First-principles data

Formula	Symmetry	Method	Calculated minimum vertical gap between the valence and conduction bands [eV]
Cs1 Se8 Ti5	C2/m	HSE06	0.81